According to r²SCAN+rVV10, H₄OCdCl₃F (C2/m) has a net magnetic moment μ of 0.00 μB per atom.
According to r²SCAN+rVV10, Sn₁₁HgSe₂₂ (P1̄) has a net magnetic moment μ of 0.00 μB per atom.
According to r²SCAN, Ga₄Zn₂Se₅S₃ (Cm) has a net magnetic moment μ of 0.00 μB per atom.
According to r²SCAN, Sr₇H₁₂Br₂ (P6̄) has a net magnetic moment μ of 0.00 μB per atom.
At the r²SCAN+U level, Ba₃BeV₄P₈O₃₂ (P1) (remark: the magnetic order is undecided) shows a net magnetic moment μ of 0.08 μB per atom.
According to r²SCAN, Ti₂MnN₃ (P3̄m1) has a net magnetic moment μ of 0.00 μB per atom.
At the r²SCAN+rVV10 level, Sn₂Sr₃Se₅ (P1̄) shows a net magnetic moment μ of 0.00 μB per atom.
According to r²SCAN, In₂Ni₃Sb (P3m1) has a net magnetic moment μ of 0.00 μB per atom.